First-principles data

r2SCAN shifted to the HSE06 gap predicts that AgNb(AsO4)2 (space group P-3m1) has a threshold energy for direct absorption of 1 per micrometer of 4.11 eV, a computed E_onset − Eg of 0.22 eV, a threshold energy for direct absorption of 10 per micrometer of 4.43 eV, a direct-transition absorption coefficient α(589 nm) of 0.00 per μm and a theoretical maximum power conversion efficiency of a 0.5 μm thick solar cell from direct absorption of 0.0 %.